Computed values

Cs2Er2HfTe6 [C2/m]; r2SCAN+rVV10; formation energy -1.45 eV/atom